Calculated properties

Compound; Method; Remark; Bond dissociation energy at 0 K [eV]
gas-phase bond fission of Hf(O)H₂ yielding HfH₂ + O; CCSD(T)//ωB97X-D3(BJ); not checked against measurements; 7.91
gas-phase bond fission of NbF₃Cl₂ yielding NbF₃Cl + Cl; r2SCAN-D4//ωB97X-D3(BJ); not checked against measurements; 3.71
gas-phase dissociation RuCpEt(CO)2 → RuCp(CO)2 + C2H5; B2GP-PLYP-D3(BJ)//ωB97X-D3(BJ); not checked against measurements; 2.35
the gas-phase dissociation POI2 → POI + I; CCSD(T)//ωB97X-D3(BJ); not checked against measurements; 0.50
gas-phase dissociation Hf(SiMe3)Cl3 → HfCl3 + SiMe3; ωB97M-V//ωB97X-D3(BJ); not checked against measurements; 2.75
the gas-phase dissociation IrOBr3 → IrBr3 + O; r2SCAN-D4//ωB97X-D3(BJ); not checked against measurements; 4.32
gas-phase dissociation SiMe2(NMe2)2 → SiMe(NMe2)2 + CH3; B2GP-PLYP-D3(BJ)//ωB97X-D3(BJ); not checked against measurements; 3.83
gas-phase bond fission of AsCl₂Br yielding AsCl₂ + Br; CCSD(T)//ωB97X-D3(BJ); not checked against measurements; 2.53